First-principles data

RS-DDH run on Ba2CaZnC4O12 (Pm) finished: computed bandgap = 7.38 eV
hybrid DFT (HSE06) run on V5Mo (P-3m1), +1.2% biaxial strain in the (0001) plane finished: computed bandgap = 0.00 eV
r2SCAN+rVV10 run on Au3Ag2 (C2/m), -2.4% biaxial strain parallel to (001) finished: computed bandgap = 0.00 eV
HSE06+D3(BJ) run on 1T-palladium diselenide (P-3m1), at 2 gigapascals finished: computed bandgap = 0.00 eV; vs lab value: PdSe2 (Pbca) at ambient pressure: band gap = 0.4 eV (thermal gap)
DFT (LDA) run on FrNa2AsTe4 (I-42m) (remark: doubtful: the gap is so narrow that the bands may be crossed or inverted) finished: computed bandgap = 0.07 eV
DFT-PBEsol run on ZrRuFeGe (F-43m) (remark: doubtful: the gap is so narrow that the bands may be crossed or inverted) finished: computed bandgap = 0.04 eV
HSEsol run on Sr2Cr3As2O2 (I-4m2), -3% biaxial strain in the (001) plane finished: computed bandgap = 0.00 eV
LAK run on BaCuInSi2 (I-4m2), in the unit cell of BaCuAlSi2 finished: computed bandgap = 0.00 eV